Simulation summary

[SevenNet-0 (machine-learned potential)] Sr2HfSnO6 (strontium hafnium tin oxide) (I4/m, #87), biaxially strained by -1% in the (001) plane: volume = 13.7 Å³/atom
[MACE-MPA-0+D3(BJ) (machine-learned potential)] ordered AlTe0.5Se0.5 (R3m, #160): volume = 27.2 Å³/atom